Calculated properties

crystal & system & theory & remark & result \\
\hline
S_N-doped cubic BN (F-43m) at 1.56% N-site occupancy (1.3×10^21 cm^-3) & ordered array of charge-neutral dopants, undoped r2SCAN cell parameters, dopant point group -43m & r2SCAN meta-GGA & not checked against measurements & mean nearest-neighbor distance of S 1.779 Å; displacement of S from the lattice site 0.00 Å; mean nearest-neighbor distance of the replaced atom in the undoped host 1.563 Å \\
F-43m SiGe containing 7.3×10²⁰ cm⁻³ of S_Si defects (3.12% of Si sites) & alloy with chemical order, periodic uncharged dopants, r2SCAN-optimized lattice of the undoped material, site-symmetry group -43m & r2SCAN meta-GGA & not checked against measurements; another form is close in energy, and other methods may prefer it & mean nearest-neighbor distance of S 2.527 Å; displacement of S from the lattice site 0.00 Å; mean nearest-neighbor distance of the replaced atom in the undoped host 2.402 Å; mean linear lattice strain if the cell were freed 0.083 %; linear lattice strain per dopant density 1.13 Å³; theoretical change in the band gap from the dopants' lattice strain alone 0.004 eV \\